Simulation summary

Formula; Space group; System; Functional; Remark; Result
reaction SiH4* + Cl* → SiH3* + HCl* on Ni-terminated δ-Ni2Si(100) (axes b < a < c) precovered with 5.7 Cl per nm²; -; cell cross-section 1.05 nm^2; RPBE//rev-vdW-DF2; the barrier may be too high, as the path starts above the reactants' lowest state; "activation barrier from the separately adsorbed reactants 1.57 eV; energy of the transition state less that on the clean surface, both relative to the gas 1.50 eV"
amorphous Ga-Zn-O with Ga:Zn = 5:1; -; "O atom (bonded to 3 Ga; 3.10 Å from the defect) at interstitial H (charge +1; as a hydroxyl; nearest metals Ga at 2.5 Å, Ga at 2.6 Å, Ga at 3.1 Å, Ga at 3.4 Å and Ga at 3.5 Å)"; LAK on r2SCAN geometries; "such values missed their lab check; a learned potential made the glass"; quadrupole coupling C_Q of ¹⁷O 6.06 MHz
bare Si0.5Ge0.5(100), with buckled dimers (p(2×2)); -; one impact of a neutral 50 eV Ar atom, incident along the normal, aimed at a point 0.1 Å from the highest Si atom, on a line that passes 0.10 Å from Si 0.9 Å below the top and 1.97 Å from Ge 3.1 Å below the top, slab at 0 K; r2SCAN molecular dynamics; "the slab is thin for this impact; one trajectory, not a mean"; "kinetic energy of the atoms that stay (at the run's end, after 592 fs) 6.13 eV; gain in potential energy (at the run's end, after 592 fs) 20.80 eV; energy carried off by the damping that stands for the surrounding solid (at the run's end, after 592 fs) 19.65 eV"
cubic Y2O3; Ia-3; F on O's site, net spin 1 μB at charge 0 and 0 μB at charge -1, in a metastable form at charge 0; HSE; "it has rearranged away from the named sites; the host also self-traps holes; such energies were too low in their lab check"; "vertical emission energy if radiative (hole capture at charge -1) 3.85 eV; vertical photoionization energy (hole release from charge 0) 5.48 eV"
single Cs atom on freestanding h-BN monolayer with a 21.8° tilt grain boundary of pentagon-heptagon (5-7) pairs containing N-N bonds; -; -; r2SCAN+rVV10; not checked against measurements; barrier to pass through the sheet from its deepest site 9.80 eV
amorphous In-Ga oxide (In:Ga = 1:2); -; O atom (bonded to 1 In and 2 Ga at 1.85 to 2.22 Å), defect-free, quenched sample 8; LAK on r2SCAN geometries; "such values missed their lab check; a learned potential made the glass"; quadrupole coupling C_Q of ¹⁷O 5.33 MHz
hexagonal boron nitride; -; C atom occupying a N lattice site next to a B antisite on the N site, at the measured lattice, charge 0, spin 1/2, about C1 symmetry, nucleus: C with 4 B at 1.50 to 1.87 Å, part of the defect, 1.87 Å from the atom with the most spin; PBEsol on HSE06 geometries; -; "isotropic ¹³C hyperfine coupling a 6.66 MHz; axial ¹³C hyperfine coupling b (A∥ = a + 2b) 9.31 MHz; net spin on the atom (in its Voronoi cell) 0.080 electrons"
hexagonal lanthanum sesquioxide; P-3m1, #164; missing La atom next to a N atom occupying an O lattice site, S = 1/2 center of charge -3 and roughly C1 symmetry, on the O site coordinated by 6 La at 2.73 Å on average; DD-PBE0 on HSE06 geometries; -; "net spin on all the La atoms 0.05 electrons; net spin on all the N atoms 0.90 electrons; net spin on all the O atoms 0.06 electrons"
reaction Ni(CH2CHCH2)(Cp)* → Ni(cyclo[CCHCHCHCH])(CH2CHCH2)* + H* on Ni/Si-terminated NiSi(111) precovered with 3.5 CH3 per nm²; -; cell cross-section 1.16 nm^2; harmonic transition-state theory on r2SCAN+rVV10//rev-vdW-DF2; "the same calculation in rev-vdW-DF2 missed its lab check on clean surfaces' barriers; the layer rearranges into a higher form than its reference, and a lower one may exist; the barrier may be far too high, as the path may not begin at the reactant's lowest pose; may be too fast, as any rise to the separated fragments isn't counted"; "log10 of the forward rate constant in s⁻¹ (200 °C) 1.2; log10 of the forward rate constant in s⁻¹ (300 °C) 3.3; log10 of the forward rate constant in s⁻¹ (400 °C) 4.8"
HfO2(-111) (monoclinic, hydroxylated, terminal OH 2.3/nm², bridging OH 2.3/nm²); -; band of the antisymmetric C-H stretch of CH3 bonded to C (2 modes per cell) at the reacting site after the step O-H* + Si(nPr)Cl3 → O-Si(nPr)Cl2* + HCl, supercell cross-section 1.3 nm²; rev-vdW-DF2; the product may have lower forms; mean length of the stretching bonds 1.102 Å
antipolar Pbca phase of ZrO2 with La and Mo substituted on 6.25% and 3.12% of the cation sites, respectively; -; zero stress, one Zr29La2MoO64 special quasirandom structure (SQS); r²SCAN; not checked against measurements; energy relative to the polar Pca21 phase -7.0 meV per formula unit
amorphous Ga-Zn-O with Ga:Zn = 2:1; -; "Ga atom (bonded to 5 O; to 4 O without the defect; 3.29 Å from the defect) at an O vacancy (charge +2; the missing O was bonded to 2 Ga and 1 Zn; nearest metals Ga at 1.9 Å, Ga at 2.0 Å, Zn at 2.0 Å, Zn at 3.2 Å and Ga at 3.3 Å)"; HSE06 on r2SCAN geometries; "such values missed their lab check; a learned potential made the glass; includes a lasting rearrangement of the glass"; quadrupole coupling C_Q of ⁷¹Ga -11.3 MHz
(0001)-oriented β-Si3N4 with 6.0 NH2 and 6.0 NH surface species per nm²; -; loss peak (mostly the N-H stretch of hydrogen-bonded NH2 bonded to Hf and Si) in the infrared difference spectrum (after less before, reacting groups only, field normal to the surface, 20 cm-1 line width) of the step N-H* + N-HfCl3* → (N)2HfCl2* + HCl (earlier: HfCl4 binds at N-H and loses Cl as HCl), supercell cross-section 1.5 nm²; r2SCAN+rVV10; "such values missed their lab check in r2SCAN+rVV10; the product may have lower forms"; harmonic wavenumber 3320 cm-1
aluminium nitride; -; H interstitial next to a Hf atom occupying an Al lattice site, charge -1, spin 1/2, about C1 symmetry, nucleus: Al with 4 N at 1.87 to 1.90 Å, 5.25 Å from the atom with the most spin; DD-PBE0 on HSE06 geometries; -; "quadrupole coupling eQVzz/h of ²⁷Al 2.29 MHz; net spin on the atom (in its Voronoi cell) 0.009 electrons"
amorphous-phase Ga2O3; -; "Ga atom (bonded to 5 O; to 6 O without the defect; 2.64 Å from the defect) at interstitial H (charge +1; as a hydroxyl; nearest metals Ga at 2.3 Å, Ga at 2.6 Å, Ga at 2.7 Å, Ga at 2.7 Å and Ga at 2.9 Å)"; LAK on r2SCAN geometries; "such values missed their lab check; a learned potential made the glass"; quadrupole coupling C_Q of ⁷¹Ga -19.4 MHz
wet chemical oxidation of the Si-Si bond in silicon (cluster model SiH2(SiH3)-SiH3) by aqueous HO2⁻; -; stepwise oxidative pathway, 1 M etchant, 4 added explicit waters; B3LYP-D4/C-PCM; this method missed its lab check; Gibbs energy rise at 25 °C (between the two points that set ωB97M-V's barrier) 65.1 kJ/mol